At the PBEsol level, AgMgRbTe$_2$ [#119] (uniaxial strain ε = +0.5% along [001]) shows a static dielectric constant of 11.5.
At the LDA level, InZn$_2$Pt [#119] shows a volume of 15.1 Å³ per atom.
According to r2SCAN0, Al$_2$Os [#139] has a calculated smallest direct gap of 2.858 eV.
According to r²SCAN, TiV2C2 [R-3m] has a lattice constant a of 2.957 Å, a lattice constant c of 20.93 Å, a density of 5.461 g/cm³ and a mean distance to the nearest neighbour of 2.036 Å.
According to PBEsol, SnIn$_2$AgAu$_2$ [#115] (remark: without LO-TO splitting) has a highest zone-center phonon of 152 cm⁻¹.
According to HSE06, Bi$_2$Ag$_2$SeSF$_4$ [#38] has a highest zone-centre vibration of the computed cell of 393.7 cm⁻¹.
At the rev-vdW-DF2 level, Al$_2$S$_2$Se [#71] shows a lowest optical phonon at the zone centre (negative if imaginary) of 36.88 cm⁻¹.
At the HSE06 level, Sn$_2$Ge$_4$SiC [#42] (+2.4% [001] uniaxial strain, lateral dimensions fixed) shows a lowest optical phonon at the zone centre (negative if imaginary) of 84.96 cm⁻¹.
At the PBEsol level, ordered InP$_{0.2}$As$_{0.4}$Sb$_{0.4}$ [#12] shows a density of states within about 0.2 eV of the Fermi level of 0.495 states/eV per atom, a shear modulus (Hill average) of 19.94 GPa, a Young's modulus (Hill average) of 54.19 GPa, a Poisson's ratio (Hill average) of 0.359, a longitudinal speed of sound in a polycrystal of 3.624 km/s and a transverse speed of sound in a polycrystal of 1.701 km/s.
At the r²SCAN level, Fr4AgAu3S4 [C2/m] shows a volume of 35.8 Å³ per atom.
At the r²SCAN level, Pd$_3$TeS$_3$Se$_2$ [#8] shows a lattice constant a of 11.81 Å, a lattice constant b of 3.726 Å, a lattice constant c of 8.086 Å, a density of 6.559 g/cm³, a mean distance to the nearest neighbour of 2.479 Å and a β of the conventional cell of 94.28 °.
At the GFN1-xTB (tight binding) level, Ti$_6$SeO$_5$ [#189] shows a lowest optical phonon at the zone centre (negative if imaginary) of -92.85 cm⁻¹.